Calculated properties

tetragonal PbNi₅Si [P4/mmm] was studied in DFT-r2SCAN, where its V/N equals 12.8 Å³/atom.
Fe3PtPd4 [Pmmm] was studied in PET-OMat-S (machine-learned potential), where its V/N equals 14.3 Å³/atom.
Within DFT-r2SCAN, trigonal In₃Ir₂Co [P3̄m1] (remark: doubtful) is found to have a V/N of 16.5 Å³/atom.
monoclinic CoPt₃Ge₄ [Pm] was studied in DFT-PBEsol, where its V/N equals 15.2 Å³/atom.